transition-state theory on optB88-vdW//r2SCAN+rVV10 (no better than guessing on published processes) predicts that the initial uptake of bis(2,4-dimethylpentadienyl)ruthenium with no inhibitor on bare Ru(0001) versus amorphous Ta2O5 with 4.7 OH per nm² (precursor at 10 Pa) (remark: r2SCAN+rVV10 missed its lab check on sticking probabilities; first steps on ideal surfaces, not a film's selectivity; one patch of a glass that a learned potential made; the slab has a lower form; this approach missed its lab check on selectivity; uptake on Ru(0001) may be too high; uptake on Ta2O5 may be too high) has a log10 of the uptake rate ratio of Ru(0001) to Ta2O5 at 150 °C of 0.0, a log10 of the uptake rate ratio of Ru(0001) to Ta2O5 at 250 °C of 0.0 and a log10 of the uptake rate ratio of Ru(0001) to Ta2O5 at 350 °C of 0.0.